Relaxed structures from a DFT study of the etch step Cl2(g) → 2 Cl (each on 1 Ir) (Cl2 breaking its Cl-Cl bond) on bare IrO2(110)

They can include metastable forms and reference structures, such as a clean host or a free molecule. Learned potentials proposed many of the starting structures, and made any amorphous part.

A slab (Cl2Ir36O72), relaxed in r2SCAN+rVV10 with the first 36 atoms held:
110
Lattice="11.395 0 0 -4.3741 10.5221 0 0 0 25" pbc="T T F"
O 0 0 6
O 8.767 1.754 6
O 6.139 3.507 6
O 3.511 5.261 6
O 0.882 7.015 6
O -1.746 8.768 6
O 2.398 0.747 7.21
Ir 4.383 0.877 7.21
Ir 10.081 0.877 7.21
O 6.369 1.006 7.21
O -0.23 2.501 7.21
Ir 1.755 2.631 7.21
Ir 7.453 2.631 7.21
O 3.741 2.76 7.21
O 8.537 4.255 7.21
Ir -0.873 4.384 7.21
Ir 4.825 4.384 7.21
O 1.113 4.513 7.21
O 5.908 6.008 7.21
Ir 2.196 6.138 7.21
Ir 7.894 6.138 7.21
O -1.516 6.267 7.21
O 3.28 7.762 7.21
Ir -0.432 7.891 7.21
Ir 5.266 7.891 7.21
O 7.251 8.021 7.21
O 0.652 9.516 7.21
Ir -3.06 9.645 7.21
Ir 2.638 9.645 7.21
O 4.623 9.774 7.21
O 0 0 8.419
O 8.767 1.754 8.419
O 6.139 3.507 8.419
O 3.511 5.261 8.419
O 0.882 7.015 8.419
O -1.746 8.768 8.419
O 4.247 0.673 9.122
O 1.669 2.492 9.13
O -0.968 4.252 9.13
O 7.757 5.933 9.122
O 5.179 7.752 9.13
O 2.541 9.51 9.13
O 6.741 1.576 10.297
Ir 3.047 1.696 10.344
O 4.124 3.322 10.297
Ir 0.408 3.458 10.341
O 1.493 5.083 10.304
Ir 9.163 5.217 10.344
O -1.144 6.837 10.297
Ir 6.557 6.956 10.344
O 7.635 8.583 10.297
Ir 3.918 8.719 10.341
O 5.004 10.344 10.303
Ir 1.279 10.479 10.344
O 1.949 0.079 10.412
Ir 8.732 1.702 10.369
O -0.676 1.833 10.421
Ir 6.105 3.458 10.363
O 8.091 3.583 10.412
Ir 3.476 5.21 10.369
O 5.459 5.34 10.412
Ir 0.848 6.963 10.37
O 2.834 7.094 10.422
Ir -1.779 8.719 10.363
O 0.207 8.844 10.413
Ir 6.987 10.47 10.369
O 4.362 0.846 11.564
O 1.804 2.706 11.558
O -0.822 4.458 11.558
O 7.873 6.106 11.564
O 5.315 7.967 11.558
O 2.689 9.721 11.558
O 8.7 1.65 12.323
O 6.068 3.402 12.313
O 3.44 5.16 12.322
O 0.816 6.911 12.322
O -1.816 8.663 12.313
O 6.951 10.42 12.322
O 2.323 0.646 13.49
O 6.305 0.905 13.543
O -0.297 2.4 13.534
Ir 1.688 2.523 13.461
Ir 7.383 2.529 13.547
O 3.672 2.663 13.544
O 8.472 4.148 13.49
Ir -0.947 4.28 13.461
Ir 4.757 4.281 13.547
O 5.834 5.907 13.489
O -1.579 6.166 13.544
O 3.213 7.662 13.535
Ir -0.501 7.79 13.547
Ir 5.198 7.784 13.461
O 7.183 7.924 13.543
O 0.587 9.409 13.489
Ir -3.127 9.542 13.547
Ir 2.564 9.542 13.461
Ir 4.316 0.777 13.555
Ir 10.01 0.771 13.558
O 1.041 4.407 13.595
Ir 2.126 6.032 13.558
Ir 7.826 6.037 13.555
O 4.551 9.667 13.595
O 8.707 1.672 14.711
O 6.073 3.41 14.694
O 3.458 5.174 14.711
O 0.822 6.934 14.711
O -1.811 8.671 14.693
O 6.968 10.435 14.711
Cl 4.284 0.727 15.812
Cl 7.79 5.985 15.812
